Computed values

RPBE ΔSCF on r²SCAN+rVV10 geometries run on clean (111) surface of rhodium, Si atom (bonded to 2 Cl, and to 3 Rh of the surface) of intact adsorbed SiCl2, coverage 1.01 per nm² (remark: not checked against measurements; at best metastable, as a reacted form is lower) finished: core-level Si 2p3/2 binding-energy shift (relative to Si bonded to 2 Cl in gaseous SiCl2, after adding the adsorbate-free surface's work function) = -3.81 eV
r2SCAN run on P42/nmc ZrO2 with 6.25 cation% Si layered plane by plane into adjacent cation planes normal to the polar phase's c-axis, stress-free, Zr30Si2O64 cell (remark: not checked against measurements) finished: theoretical band gap (counting any defect levels) = 4.60 eV
r2SCAN run on a-In–Ga–Zn–O with cation ratio In:Ga:Zn = 3:1:2, In atom (with a share of the trapped electrons; neighbours O at 2.23, 2.34, 2.36 and 2.60 Å; nearest metal In at 3.09 Å; 1.5 Å from the defect) at an O vacancy holding one H (charge -1; as H on metal; the missing O was bonded to 3 In; nearest metals In at 1.5 Å, In at 2.2 Å, Ga at 2.5 Å, In at 2.7 Å and In at 3.5 Å) (remark: such values missed their lab check, which had only other elements; a learned potential made the glass; it may ionize in a larger cell; metals trap two of the electrons, and in HSE06 such forms are almost never as stable as charge +1; includes a lasting rearrangement of the glass) finished: quadrupole coupling C_Q of ¹¹⁵In = -292 MHz, field-gradient asymmetry η = 0.61
PBE0-D3(BJ) on r²SCAN+rVV10 geometries run on a-SiOₓ (x = 1.5, Si44O66 model), reaction Si-Si + H2O → Si-OH + H-Si of one molecule with one Si-Si bond, at one 2.33 Å bond picked as typical, with the attacked Si bonded to 3 O and 1 Si, and the leaving Si to 1 O and 3 Si at angles of 104°, 108° and 114° to the bond (remark: the glass is a bond-switching model) finished: theoretical gap of the cell at Γ (before the molecule comes) = 4.65 eV, theoretical gap of the cell at Γ (with the molecule beside it, before it reacts) = 4.65 eV, theoretical gap of the cell at Γ (in the product) = 4.70 eV
rev-vdW-DF2 run on loss of one I atom from adsorbed BH2I to the Mo(321) surface, leaving BH2* and I* (remark: this method missed its lab check; no saddle was found on the path) finished: energy of the proposed path's top above the adsorbed reactant = 0.00 eV, energy of the proposed path's top relative to the gas-phase reactant = -3.35 eV
optB88-vdW//r²SCAN+rVV10 run on OH-terminated disordered RuO2 layer on Ru(0001) at 3.8 OH/nm², modelling native ruthenium oxide, MoCl5 adsorbed, 1.57 nm² cell (remark: not checked against measurements; includes a change of the surface's moments; includes a rearrangement of the surface; its electronic state is in doubt; one patch of a glass that a learned potential made) finished: molecular adsorption energy (negative if bound) = -2.38 eV
detailed balance with unit sticking on optB88-vdW//rev-vdW-DF2 run on Al(CH3)Cl2 adsorbed on the Al/Ni termination of NiAl(110) (remark: the same calculation in rev-vdW-DF2 missed its lab check on binding energies) finished: log10 of the desorption rate constant in s⁻¹ (200 °C) = 1.0, log10 of the desorption rate constant in s⁻¹ (300 °C) = 3.7, log10 of the desorption rate constant in s⁻¹ (400 °C) = 5.6
HSE06-D3(BJ)//r²SCAN+rVV10 run on Si(100)-(2×1), with one H on each dimer atom, etch step F2(g) → F (on a further Si) + F (on a further Si), with the surface's Si-Si parted (the first reaction of F2 near the C-Si dimer bond of (*Si)2(*SiH)CH; C in place of the reacting Si atom), 1.18 nm² cell (remark: not checked against measurements) finished: reaction energy (from the separated reactants to the product) = -7.66 eV
HSE06 on r²SCAN geometries run on amorphous Ga2O3, Ga atom (neighbours O at 1.81, 1.84, 1.86 and 1.95 Å; H at 1.94 Å; nearest metal Ga at 3.18 Å; 1.94 Å from the defect) at interstitial H (charge 0; as H on metal; nearest metals Ga at 1.8 Å, Ga at 1.9 Å, Ga at 2.4 Å, Ga at 2.9 Å and Ga at 3.0 Å) (remark: a learned potential made the glass; the structure isn't a minimum in HSE06; this method's Ga and In couplings were 30 to 70% too small in two measured radicals; the isotropic part lacks core polarization; this form is never the stable one in HSE06) finished: isotropic ⁶⁹Ga hyperfine coupling = -53.5 MHz, principal ⁶⁹Ga hyperfine value (smallest in size) = -43.7 MHz, principal ⁶⁹Ga hyperfine value (middle in size) = -57.7 MHz, principal ⁶⁹Ga hyperfine value (largest in size) = -58.9 MHz
LDA run on Ruddlesden–Popper Ba3Sn2O7 finished: static dielectric constant (at 0 K) = 18.6
r²SCAN ΔSCF run on amorphous HfO2 between Ti3AlC(001) electrodes, Al atom (bonded to 1 O at 1.85 Å and 7 Ti at 2.85 to 3.22 Å; in the electrode's outer plane) in a stack (remark: atoms' shifts narrowly missed their lab check; one small model of the interface; the stack's own moments are left out) finished: core-level Al 2p binding energy (from the Fermi level, calibrated to one measured line) = 72.88 eV
BEEF-vdW on rev-vdW-DF2 geometries run on hydroxylated α-Al2O3(0001) (15.3 bridging OH/nm²), ordered monolayer of the silanetriol C18H40O3Si (O-H* + R-Si(OH)3 → O-Si(OH)2R* + H2O, R = octadecyl), 5.11 molecules per nm², 1 per cell (remark: this kind of calculation missed its lab check; such changes were mostly too negative; the silanes aren't cross-linked) finished: change in work function on coating (the step in the vacuum level, with no band bending) = 0.99 eV
r2SCAN run on amorphous In-Ga oxide (In:Ga = 2:1), O atom (neighbours Ga at 1.94 Å (which has 5 O), In at 2.01 Å (5 O), In at 2.06 Å (4 O); 3.83 Å from the defect) at interstitial H (charge -1; as H on metal; nearest metals In at 1.9 Å, In at 1.9 Å, In at 2.8 Å, In at 3.0 Å and In at 3.3 Å) (remark: not checked against measurements; a learned potential made the glass; usually not the lowest form at this charge; includes a lasting rearrangement of the glass; without the cell's charged background, about 0.2 eV higher per unit of positive charge; with the core hole its sign may differ) finished: initial-state O 1s binding-energy shift (relative to its element's mean in the defect-free film) = -0.35 eV, initial-state O 1s binding-energy shift (relative to the same atom without the defect) = -0.85 eV
r²SCAN+rVV10 run on zinc-blende GaSb (F-43m), Fe on Ga's site finished: distance from the Fe atom to its nearest neighbour, Sb (charge -1) = 2.58 Å, displacement of the Fe atom from the lattice site (charge -1) = 0.09 Å
rev-vdW-DF2//r²SCAN+rVV10 run on Ir(111) at a terrace loading of 1.0 Cl/nm², etch step *IrCl2 + *Cl → IrCl3(g) (the Ir is an adatom, and takes Cl from the terrace), 1.02 nm² cell (remark: not checked against measurements; a lower path may exist; other bonds change too; the open-shell product is less sure) finished: overall barrier (largest rise from any state to a later one, desorption included) = 4.37 eV
r²SCAN-D4//ωB97X-D3(BJ) run on gas-phase dissociative electron attachment e⁻ + BH2(NHtBu) → BH2⁻ + NHtBu (remark: not checked against measurements; a ground state's spin is unsure) finished: thermochemical threshold energy at 0 K = 5.05 eV
r²SCAN+rVV10 on rescaled rev-vdW-DF2 geometries run on Ru in place of one Cu atom in the top plane of the Cu(110) surface (remark: the same calculation in rev-vdW-DF2 missed its lab check on pure metals) finished: substitution energy (Ru taken from solid Ru, Cu returned to solid Cu) = 2.00 eV, segregation energy (from the like site 3.7 Å deep, negative if this site is favored) = 1.04 eV
HSE06 on r²SCAN geometries run on InGaZnO4 (amorphous, quench rate = 270 K/ps), O atom (bonded to 3 In and 1 Zn; 2.60 Å from the defect) at an O vacancy holding one H (charge +1; as H on metal; the missing O was bonded to 1 In and 2 Zn; nearest metals Zn at 1.8 Å, In at 2.2 Å, Zn at 2.3 Å, In at 2.8 Å and Ga at 3.1 Å) (remark: such values missed their lab check; a learned potential made the glass; includes a lasting rearrangement of the glass) finished: quadrupole coupling C_Q of ¹⁷O = 1.93 MHz
r2SCAN run on Si3N4 (trisilicon tetranitride), Si knock-on, β-Si3N4 structure, bonded to 4 N, 182-atom cell at 0 K, kicked along [0.18 -0.36 0.18 -1], 49° from pointing at a bonded neighbour, on a line that passes 0.8 Å from the Si atom 4.1 Å ahead, one trajectory after a recoil of 67.5 eV (remark: not checked against measurements) finished: energy stored in the relaxed damage = 9.49 eV
r2SCAN run on planar-constrained hexagonal h-Al0.83Sc0.17N with 16.7% of the cations replaced by Y, stress-free, one quasi-random Al32Sc8Y8N48 cell (remark: not checked against measurements) finished: energy relative to the wurtzite phase = 158.5 meV per formula unit
HSE06 on r²SCAN geometries run on amorphous In-Ga-O with In:Ga = 1:1, O atom (bonded to 3 In; 3.05 Å from the defect) at an O vacancy holding two H (charge +2; as one H on metal and a hydroxyl; the missing O was bonded to 1 In and 2 Ga; nearest metals Ga at 1.8 Å, Ga at 1.9 Å, In at 2.4 Å, Ga at 3.4 Å and In at 3.8 Å) (remark: such values missed their lab check; a learned potential made the glass; the sign means little, as η is near 1) finished: quadrupole coupling C_Q of ¹⁷O = 3.91 MHz
PBE0-D3(BJ)//ωB97X-D3(BJ) run on the gas-phase ion-pair formation e⁻ + RuI(CO)4 → Ru(CO)4⁺ + I⁻ + e⁻ (remark: not checked against measurements) finished: thermochemical threshold energy at 0 K = 6.51 eV
r²SCAN ΔSCF on r²SCAN+rVV10 geometries run on pristine CoSi2(111) terminated by a complete Si–Co–Si triple layer, C atom (bonded to 2 H, C and Al, and to Co of the surface) of intact adsorbed AlEt3, coverage 0.91 per nm² (remark: its lab check passed, but had no case like this; at best metastable, as a reacted form is lower) finished: core-level C 1s binding energy (from the Fermi level, calibrated to one measured line) = 283.92 eV
r²SCAN ΔSCF on r²SCAN+rVV10 geometries run on clean AlN(10-10), O atom (in ClMoO2; bonded to Mo, and to Al of the surface) of the adsorbed product of the step MoO2Cl2 → MoO2Cl* + Cl*, coverage 1.08 per nm² (remark: its lab check passed, but had no case like this; the product may have lower forms) finished: core-level O 1s binding energy (from the vacuum level of the adsorbate-free surface, calibrated to one measured line) = 535.69 eV